PET-MAD-S 1.6 (machine-learned potential) gives Ag2CuAl (space group P3m1) (at 5 GPa) a V/N of 14.7 Å^3/atom.
r²SCAN gives PbCdSe2 (space group R-3m, no. 166) (+3% (0001) biaxial strain) a computed band gap of 0.64 eV.
PBE0@PBE predicts that CsTlP2S6 (space group Imm2, no. 44) (-1.2% (100) biaxial strain) has a computed band gap of 3.50 eV.
r²SCAN predicts that LuZrNO2 (space group Pmma, no. 51) has a V/N of 13.8 Å^3/atom.
PBE predicts that a sheet of Ge2BiSb3Te8 (+0.75% biaxial strain in its plane) (remark: doubtful: the gap is so narrow that the bands may be inverted) has an electron effective mass of 0.09 m₀.
PBEsol gives Fe2RhPtB4 (space group Pm, no. 6) a DOS within ~0.2 eV of E_F of 0.567 states/eV per atom, a spin polarization near the Fermi level of -51.04 % and a maximum spin magnetic moment on a single atom of 0.804 μB.
WC predicts that K2TaNbO6 (space group P4/mmm, no. 123) (remark: doubtful) has a m_h* (harmonic average over directions) of 1.828 m₀.
PBE predicts that a sheet of BN has a valence band maximum below the vacuum level of 5.82 eV.